| formula | space group | theory | result |
|---|---|---|---|
| Ca2Tl5Sb | P4/mmm | DFT (r2SCAN) | width of the spectral range with hyperbolic behavior 0.00 eV; CIE 1976 a,b chroma 1; CIE L* 89; a* value 0.00; b* 1; plasma energy (minimum over polarisation directions) 6.28 eV |
| Li<sub>2</sub>In<sub>3</sub> | P4/mmm, no. 123 | DFT (r2SCAN) | width of the spectral range with hyperbolic behavior 0.00 eV; CIE 1976 a,b chroma 1; CIE L* 94; a* value -1; b* 1; plasma energy (minimum over polarisation directions) 5.15 eV |
| HfMo<sub>2</sub>B<sub>3</sub> | Cmcm, no. 63 | DFT (r2SCAN) | width of the spectral range with hyperbolic behavior 0.00 eV; CIE 1976 a,b chroma 6; CIE L* 78; a* value 1; b* 6; plasma energy (minimum over polarisation directions) 3.63 eV |
| Mg<sub>2</sub>B<sub>3</sub>C | P-6m2, no. 187 | DFT (r2SCAN) | width of the spectral range with hyperbolic behavior 0.18 eV; CIE 1976 a,b chroma 27; CIE L* 70; a* value 10; b* 25; plasma energy (minimum over polarisation directions) 4.35 eV |
| CaNi2Si2 | I4/mmm | DFT (r2SCAN) | width of the spectral range with hyperbolic behavior 0.00 eV; CIE L* 72; plasma energy (minimum over polarisation directions) 5.46 eV |
| Mg<sub>4</sub>Pt<sub>3</sub> | P4/mmm, no. 123 | DFT (r2SCAN) | width of the spectral range with hyperbolic behavior 0.00 eV; CIE 1976 a,b chroma 9; CIE L* 86; a* value 0.00; b* 9; plasma energy (minimum over polarisation directions) 3.33 eV |
| ZrFe<sub>2</sub>Si<sub>2</sub> | I4/mmm, no. 139 | DFT (r2SCAN) | width of the spectral range with hyperbolic behavior 0.00 eV; CIE 1976 a,b chroma 8; CIE L* 79; a* value 2; b* 8; plasma energy (minimum over polarisation directions) 2.87 eV |
| PtInAl | R-3m, no. 166 | DFT (r2SCAN) | width of the spectral range with hyperbolic behavior 0.00 eV; CIE 1976 a,b chroma 40; CIE L* 89; a* value -4; b* 40; plasma energy (minimum over polarisation directions) 7.62 eV |
| Pb<sub>2</sub>SbTe | P4/nmm, no. 129 | DFT (r2SCAN) | width of the spectral range with hyperbolic behavior 0.34 eV; CIE 1976 a,b chroma 7; CIE L* 85; a* value -2; b* -7; plasma energy (minimum over polarisation directions) 2.55 eV |
| CaMgCd | Imma, no. 74 | DFT (r2SCAN) | width of the spectral range with hyperbolic behavior 0.00 eV; CIE 1976 a,b chroma 13; CIE L* 91; a* value -4; b* 12; plasma energy (minimum over polarisation directions) 5.27 eV |
| Cu<sub>2</sub>NiSn | F-43m, no. 216 | r2SCAN+rVV10 | width of the spectral range with hyperbolic behavior 0.00 eV; CIE 1976 a,b chroma 15; CIE L* 68; a* value 7; b* -13; plasma energy (minimum over polarisation directions) 7.66 eV |
| pyrite-type rhodium ditelluride | - | DFT (r2SCAN) | width of the spectral range with hyperbolic behavior 0.00 eV; CIE 1976 a,b chroma 1; CIE L* 75; a* value 0.00; b* -1; plasma energy (minimum over polarisation directions) 4.01 eV |
| CaSc<sub>2</sub>B<sub>6</sub> | P6/mmm, no. 191 | DFT (r2SCAN) | width of the spectral range with hyperbolic behavior 0.00 eV; CIE 1976 a,b chroma 4; CIE L* 67; a* value -3; b* -3; plasma energy (minimum over polarisation directions) 1.81 eV |
| Rh2AlSi | Fm-3m | DFT (r2SCAN) | width of the spectral range with hyperbolic behavior 0.00 eV; CIE 1976 a,b chroma 5; CIE L* 68; a* value 4; b* 4; plasma energy (minimum over polarisation directions) 5.39 eV |
| Li<sub>4</sub>Bi<sub>2</sub>Te | I4/mmm, no. 139 | DFT (r2SCAN) | width of the spectral range with hyperbolic behavior 1.97 eV; CIE 1976 a,b chroma 23; CIE L* 77; a* value 3; b* 23; plasma energy (minimum over polarisation directions) 0.50 eV |
| rutile rhodium dioxide | - | DFT (r2SCAN) | width of the spectral range with hyperbolic behavior 0.00 eV; CIE 1976 a,b chroma 14; CIE L* 58; a* value 0.00; b* -14; plasma energy (minimum over polarisation directions) 2.94 eV |
| Hf<sub>5</sub>CN<sub>4</sub> | R-3m, no. 166 | DFT (r2SCAN) | width of the spectral range with hyperbolic behavior 0.00 eV; CIE 1976 a,b chroma 34; CIE L* 94; a* value -7; b* 33; plasma energy (minimum over polarisation directions) 6.90 eV |
| Na<sub>3</sub>RhSi | P-6m2, no. 187 | DFT (r2SCAN) | width of the spectral range with hyperbolic behavior 0.00 eV; CIE 1976 a,b chroma 11; CIE L* 80; a* value 9; b* -5; plasma energy (minimum over polarisation directions) 2.92 eV |
| HfCu<sub>4</sub>Be | R3m, no. 160 | DFT (r2SCAN) | width of the spectral range with hyperbolic behavior 0.00 eV; CIE 1976 a,b chroma 5; CIE L* 85; a* value -1; b* 5; plasma energy (minimum over polarisation directions) 1.84 eV |
| ordered Mg<sub>1.5</sub>Cd<sub>1.5</sub>Ag<sub>6</sub>Al | R3, no. 146 | DFT (r2SCAN) | width of the spectral range with hyperbolic behavior 0.00 eV; CIE 1976 a,b chroma 2; CIE L* 91; a* value -1; b* 2; plasma energy (minimum over polarisation directions) 4.23 eV |
| costibite CoSbS | Pmn21 | DFT (r2SCAN) | width of the spectral range with hyperbolic behavior 0.00 eV; CIE 1976 a,b chroma 2; CIE L* 75; a* value 0.00; b* 2; solar absorptance of a flat surface 53 % |
| YPt<sub>2</sub>Ga<sub>2</sub> | I4/mmm, no. 139 | DFT (r2SCAN) | width of the spectral range with hyperbolic behavior 0.00 eV; CIE 1976 a,b chroma 27; CIE L* 82; a* value 6; b* 27; plasma energy (minimum over polarisation directions) 5.34 eV |
| β-tin-type InSb | I-4m2 | r2SCAN+rVV10 | width of the spectral range with hyperbolic behavior 0.00 eV; CIE 1976 a,b chroma 3; CIE L* 89; a* value -3; b* 0.00; plasma energy (minimum over polarisation directions) 7.97 eV |
| HfNbP | Pnma, no. 62 | DFT (r2SCAN) | width of the spectral range with hyperbolic behavior 0.00 eV; CIE 1976 a,b chroma 2; CIE L* 78; a* value -1; b* 2; plasma energy (minimum over polarisation directions) 3.03 eV |
| VCoB | Pnma, no. 62 | DFT (r2SCAN) | width of the spectral range with hyperbolic behavior 0.00 eV; CIE 1976 a,b chroma 2; CIE L* 82; a* value 1; b* 2; plasma energy (minimum over polarisation directions) 3.16 eV |
| Pd<sub>3</sub>ZnIn<sub>2</sub> | P-3m1, no. 164 | DFT (r2SCAN) | width of the spectral range with hyperbolic behavior 0.00 eV; CIE 1976 a,b chroma 32; CIE L* 76; a* value 22; b* 22; plasma energy (minimum over polarisation directions) 7.94 eV |
| BaGaSi | P-6m2, no. 187 | DFT (r2SCAN) | width of the spectral range with hyperbolic behavior 0.20 eV; CIE 1976 a,b chroma 8; CIE L* 70; a* value -5; b* 6; plasma energy (minimum over polarisation directions) 2.25 eV |
| In2Te | P-3m1 | r2SCAN+rVV10 | width of the spectral range with hyperbolic behavior 0.37 eV; CIE 1976 a,b chroma 7; CIE L* 66; a* value -2; b* -7; plasma energy (minimum over polarisation directions) 1.55 eV |
| Hf<sub>2</sub>BTe MAX phase | - | DFT (r2SCAN) | width of the spectral range with hyperbolic behavior 0.00 eV; CIE 1976 a,b chroma 11; CIE L* 68; a* value 9; b* 6; plasma energy (minimum over polarisation directions) 3.38 eV |
| HfVSb | I4/mmm, no. 139 | DFT (r2SCAN) | width of the spectral range with hyperbolic behavior 0.00 eV; CIE 1976 a,b chroma 6; CIE L* 75; a* value -2; b* 6; plasma energy (minimum over polarisation directions) 2.43 eV |
| Sn<sub>3</sub>Bi<sub>2</sub>Sb<sub>6</sub> | R-3m, no. 166 | r2SCAN+rVV10 | width of the spectral range with hyperbolic behavior 0.00 eV; CIE 1976 a,b chroma 1; CIE L* 93; a* value -1; b* 0.00; plasma energy (minimum over polarisation directions) 2.57 eV |
| Zr<sub>2</sub>Cu | I4/mmm, no. 139 | r2SCAN+rVV10 | width of the spectral range with hyperbolic behavior 0.00 eV; CIE L* 81; plasma energy (minimum over polarisation directions) 3.55 eV; negative of the ratio of the real to the imaginary part of the permittivity at 633 nm 0.00 |